rVV10 run on B2CTe (space group No. 160) finished: frequency of the lowest Γ-point optical mode (negative values denote imaginary frequencies) = 147.3 cm^-1
PET-OMat-S+D3(BJ) (machine-learned potential) run on ScSbSe2Te (space group No. 160) finished: frequency of the lowest Γ-point optical mode (negative values denote imaginary frequencies) = 53.81 cm^-1
PET-MAD-S 1.6 (machine-learned potential) run on Al2InN2P (space group No. 156) finished: frequency of the lowest Γ-point optical mode (negative values denote imaginary frequencies) = 112.6 cm^-1
PBE run on CuNiIrRu (space group No. 25) finished: frequency of the lowest Γ-point optical mode (negative values denote imaginary frequencies) = 114.8 cm^-1
PBE run on Cd3SSeTe (space group No. 44) finished: frequency of the lowest Γ-point optical mode (negative values denote imaginary frequencies) = 36.02 cm^-1
PET-OMat-S (machine-learned potential) run on Sn2CuAu (space group No. 44) finished: frequency of the lowest Γ-point optical mode (negative values denote imaginary frequencies) = 39.50 cm^-1
MACE-MPA-0 (machine-learned potential) run on TiZrSi2 (space group No. 11) finished: frequency of the lowest Γ-point optical mode (negative values denote imaginary frequencies) = 132.8 cm^-1
PBEsol run on AlVLi2O4 (space group No. 59) finished: frequency of the lowest Γ-point optical mode (negative values denote imaginary frequencies) = 101.1 cm^-1